Calculated properties

| Crystal | Case | Theory | Remark | Result |
|---|---|---|---|---|
| amorphous HfO₂ with 6.7 OH sites per square nanometer on which Ru(dmbd)(CO)₃ has released CO to leave adsorbed Ru(dmbd)(CO)₂ | reaction Ru(dmbd)(CO)2* + H2 → Ru(dmbd)(CO)2(H2) (which leaves the surface), 1.19 nm² surface unit cell, gas-phase pressure of 10 Pa | transition-state theory on ωB97M-V//r²SCAN+rVV10 | not checked against measurements; one patch of a glass that a learned potential made; the precursor's own reaction is doubtful | log10 of net reaction events per site per second at 150 °C, disregarding competing reactions -3.7; log10 of net reaction events per site per second at 250 °C, disregarding competing reactions -2.2; log10 of net reaction events per site per second at 350 °C, disregarding competing reactions -1.2; log10 of net reaction events per site per second at 450 °C, disregarding competing reactions -0.4 |
| clean TiN(100) surface | (cyclopentadienyl)tris(dimethylamido)zirconium adsorbed on a full inhibitor layer of butanethiol (bound by BuSH → C4H9S* + ½ H2; 5.6 per nm²), 1.78 nm² surface unit cell, gas-phase pressure of 10 Pa | transition-state theory on rev-vdW-DF2//r²SCAN+rVV10 | not checked against measurements; the reference layer relaxed to a lower form; with estimated vibrations | log10 θ_mol,eq (fractional, non-reactive) at 250 °C -11.3 |
| clean (110) facet of W | reaction HfCl4 → HfCl3* + Cl* at a full inhibitor layer of phenol (bound by phenol → C6H5O* + ½ H2; 2.7 per nm²), less one molecule per cell,, supercell area of 1.48 nm² | r²SCAN+rVV10 | - | Bader partial charge on the reacting Hf atom in the transition-state structure 1.85 e; Bader partial charge on the reacting Cl atom in the transition-state structure -0.64 e |
| a-SiO₂ (4.1 OH/nm²) | reaction O-H* + Al(iBu)3 → O-Al(iBu)2* + isobutane (Al(iBu)3 = triisobutylaluminium) at a full inhibitor layer of (dimethylamino)trimethylsilane (bound by SiMe3(NMe2) + H* → SiC3H9* + C2H7N; 2.8 per nm²), 1.45 nm² surface unit cell, gas-phase pressure of 10 Pa | transition-state theory on ωB97M-V//r²SCAN+rVV10 | not checked against measurements; one patch of a glass that a learned potential made; the slab has a lower form; with estimated vibrations | kB T² d ln k/dT for the reaction from the adsorbed state at 250 °C 1.56 eV; log k (base 10, k in s⁻¹) for the surface reaction from the adsorbed state at 250 °C -3.4; log10(k_rev/s⁻¹) at 250 °C -15.7; activation energy from the local Arrhenius slope for gaseous product desorption at 250 °C 0.35 eV; log10 k in s⁻¹ for the product desorption step at 250 °C 11.9; lg of the reactive collision probability at the surface at 250 °C -16.0 |